Computed values

Within PBE0-D3(BJ), the gas-phase reaction AlEt3(NHMe2) → AlEt3 + HNMe2 is found to have a d(Al-N) to the leaving ligand in the reactant of 2.070 Å, a total Wiberg-Mayer bond order to the leaving ligand of 0.40, a compliance-based force constant of the bond that breaks of 104 N/m, a q_Bader(LG), reactant (LG = leaving group) of 0.02 e and a De (frozen fragment geometries) of 156 kJ mol⁻¹.
Within PBE0-D3(BJ), the gas-phase reaction Al(NMe2)3 → Al(NMe2)2 + NMe2 is found to have a d(Al-N) to the leaving ligand in the reactant of 1.777 Å, a total Wiberg-Mayer bond order to the leaving ligand of 0.85, a compliance-based force constant of the bond that breaks of 375 N/m, a q_Bader(LG), reactant (LG = leaving group) of -0.81 e and a De (frozen fragment geometries) of 379 kJ mol⁻¹.
the gas-phase reaction AlH3(py) → AlH3 + pyridine (py: pyridine) was studied in PBE0-D3(BJ), where its d(Al-N) to the leaving ligand in the reactant equals 2.032 Å, its total Wiberg-Mayer bond order to the leaving ligand equals 0.44, its compliance-based force constant of the bond that breaks equals 124 N/m, its q_Bader(LG), reactant (LG = leaving group) equals 0.01 e and its De (frozen fragment geometries) equals 158 kJ mol⁻¹.
Within PBE0-D3(BJ), the gas-phase reaction AlMeCl2(NCMe) → AlMeCl2 + MeCN (NCMe: acetonitrile) is found to have a d(Al-N) to the leaving ligand in the reactant of 2.002 Å, a total Wiberg-Mayer bond order to the leaving ligand of 0.42, a compliance-based force constant of the bond that breaks of 112 N/m, a q_Bader(LG), reactant (LG = leaving group) of 0.01 e and a De (frozen fragment geometries) of 131 kJ mol⁻¹.
Within PBE0-D3(BJ), the gas-phase reaction Al(NMe2)2 → Al(NMe2) + NMe2 is found to have a d(Al-N) to the leaving ligand in the reactant of 1.789 Å, a total Wiberg-Mayer bond order to the leaving ligand of 0.92, a compliance-based force constant of the bond that breaks of 346 N/m, a q_Bader(LG), reactant (LG = leaving group) of -0.81 e and a De (frozen fragment geometries) of 208 kJ mol⁻¹.
Within PBE0-D3(BJ), the gas-phase reaction AlBr3(NH3) → AlBr3 + NH3 is found to have a d(Al-N) to the leaving ligand in the reactant of 1.997 Å, a total Wiberg-Mayer bond order to the leaving ligand of 0.41, a compliance-based force constant of the bond that breaks of 145 N/m, a q_Bader(LG), reactant (LG = leaving group) of 0.03 e and a De (frozen fragment geometries) of 189 kJ mol⁻¹.
the gas-phase reaction Al(NMe2)2(OiPr) → Al(NMe2)(OiPr) + NMe2 was studied in PBE0-D3(BJ), where its d(Al-N) to the leaving ligand in the reactant equals 1.775 Å, its total Wiberg-Mayer bond order to the leaving ligand equals 0.84, its compliance-based force constant of the bond that breaks equals 378 N/m, its q_Bader(LG), reactant (LG = leaving group) equals -0.81 e and its De (frozen fragment geometries) equals 376 kJ mol⁻¹.
Within PBE0-D3(BJ), the gas-phase reaction Al(NEtMe)3 → Al(NEtMe)2 + NEtMe is found to have a d(Al-N) to the leaving ligand in the reactant of 1.780 Å, a total Wiberg-Mayer bond order to the leaving ligand of 0.85, a compliance-based force constant of the bond that breaks of 369 N/m, a q_Bader(LG), reactant (LG = leaving group) of -0.81 e and a De (frozen fragment geometries) of 383 kJ mol⁻¹.
the gas-phase reaction AlCl2(hmds) → AlCl2 + hmds (hmds: bis(trimethylsilyl)amido) was studied in PBE0-D3(BJ), where its d(Al-N) to the leaving ligand in the reactant equals 1.769 Å, its total Wiberg-Mayer bond order to the leaving ligand equals 0.78, its compliance-based force constant of the bond that breaks equals 366 N/m, its q_Bader(LG), reactant (LG = leaving group) equals -0.79 e and its De (frozen fragment geometries) equals 472 kJ mol⁻¹.